Calculated properties

- Np3 O12 Tl2 Zn1 [P$\bar{1}$, no. 2], neptunium-237 Mössbauer spectra: r2SCAN meta-GGA mean isomer shift δ with respect to NpAl$_2$ -71 mm/s
- Y4Pd3Cu [Pmm2]: r2SCAN meta-GGA mean atoms-in-molecules (AIM) charge on Y 1.62 e, mean atoms-in-molecules (AIM) charge on Pd -1.71 e, mean atoms-in-molecules (AIM) charge on Cu -1.34 e
- Bi12TiO20 [I23]: r2SCAN meta-GGA hydrostatic pressure coefficient of the energy gap -35.8 meV/GPa, calculated volume deformation potential of the band gap a$_V$ 2.22 eV, bulk modulus under hydrostatic loading 61.9 GPa
- In2 S4 Zn1 [P2/m, no. 10]: r2SCAN+rVV10 electron effective mass parallel to the layers 0.20 m_e, DOS effective mass m$_d$* of the conduction band 0.20 m_e, conduction-band effective DOS at room temperature 2.3e+18 cm⁻³, gap to the next-higher conduction band 0.27 eV, effective mass of holes 0.91 m_e, in-plane hole effective mass 3.6 m_e
- Au2 Ba1 Ge2 [I4/mmm, no. 139]: r2SCAN meta-GGA average Bader volume of Ba 25.8 Å^3, average Bader volume of Au 26.0 Å^3, average Bader volume of Ge 19.3 Å^3
- rhombohedral RbLiAl$_{2}$Cl$_{8}$ [R-3, rhombohedral]: r2SCAN+rVV10 electron effective mass 0.44 m_e
- C$_{10}$H$_{14}$NO$_5$P [P2$_1$, no. 4]: r2SCAN+rVV10 average Bader volume of C 10.0 Å^3, average Bader volume of H 5.5 Å^3, average Bader volume of P 3.6 Å^3, average Bader volume of O 17.2 Å^3, average Bader volume of N 12.5 Å^3
- Ni1 Np1 O8 Sn2 [Cmmm, no. 65]: r2SCAN+U E$_f$ -2.10 eV per atom
- Li2 Pu1 Se4 Tl2 [C2/m, no. 12]: HSE06 hybrid DFT calculated electronic band gap 1.06 eV
- RbPbScCl6 [P-31c]: r2SCAN+rVV10 shifted to the HSE06 gap long-wavelength index of refraction 1.76, optical dielectric constant 3.11, 589 nm refractive index 1.80, birefringence in the long-wavelength limit 0.062, birefringence at a wavelength of 589 nm 0.072, constringence 27
- TaGe2 [P4/nmm]: r2SCAN meta-GGA real part of the dielectric constant at a wavelength of 633 nm 12, imaginary part of the dielectric function at 633 nm 12
- C12H14FeN4O6 [P-1]: HSE06 hybrid DFT calculated lowest direct bandgap 1.78 eV
- MgScAlO4 [Imma]: r2SCAN meta-GGA volume per atom 10.5 Å^3/atom
- Co1 Ga5 Ir4 [P4/mmm, no. 123]: r2SCAN meta-GGA Ga 4p orbital occupancy per atom 2.2, mean energy of the filled gallium 4p states measured from the Fermi level -5.36 eV
- Ba1 Cl8 Fe2 [C2/c, no. 15]: r2SCAN+U+rVV10 distance between the nearest iron and chlorine atoms 2.21 Å, distance between the nearest barium and chlorine atoms 3.13 Å
- F2 O3 Te2 [P$\bar{1}$, no. 2]: HSE06 hybrid DFT calculated lowest direct bandgap 4.81 eV, calculated E$_{gap}$ with SO coupling 4.59 eV, calculated spin-orbit-corrected direct band-gap energy 4.73 eV
- Cs1 I1 O6 Sr2 [R3, no. 146]: r2SCAN meta-GGA electron effective mass 0.68 m_e
- Sr2PtGa4Sn2 [I4/mmm]: r2SCAN meta-GGA real part of the dielectric constant at a wavelength of 633 nm -3.3, imaginary part of the dielectric function at 633 nm 24
- Ir1 Pd2 Te6 [C2/m, no. 12]: r2SCAN+rVV10 V$_{zz}$ at the Pd nucleus 2.55 ×10²¹ V/m², η$_Q$(Pd) 0.35, magnitude of the Pd quadrupole coupling constant 40.7 MHz, max. NQR freq. (Pd) 11.9 MHz
- In1 Ni4 Sr1 [F$\bar{4}$3m, no. 216]: r2SCAN meta-GGA σ$_{abs}$/V for a small spherical nanoparticle in water at λ = 400–700 nm 24 μm²/μm³, σ$_{abs}$/V for a small spherical nanoparticle in water at λ = 700–1350 nm 3.8 μm²/μm³
- Al4 Au1 Ca2 Pt1 [Amm2, no. 38]: r2SCAN meta-GGA incompressibility 66 GPa
- As2 Ca1 K3 O8 [C2/m, no. 12]: r2SCAN meta-GGA DOS effective mass m$_d$* of the conduction band 3.6 m_e, conduction-band effective DOS at room temperature 1.7e+20 cm⁻³, separation between the lowest conduction band and the next one of the same spin 3.93 eV, separation between the spin-up and spin-down conduction band minima 3.44 eV, effective mass of holes 3.7 m_e, hole DOS mass m$_{dh}$ 4.0 m_e
- Mg1 Pd2 Si2 Sr1 [P$\bar{3}$m1, no. 164]: r2SCAN meta-GGA σ$_{abs}$/V for a small spherical nanoparticle in water at λ = 400–700 nm 33 μm²/μm³, σ$_{abs}$/V for a small spherical nanoparticle in water at λ = 700–1350 nm 3.3 μm²/μm³
- calcium monocarboaluminate (Ca$_4$Al$_2$(CO$_3$)(OH)$_{12}$·5H$_2$O): r2SCAN+rVV10 incompressibility 47 GPa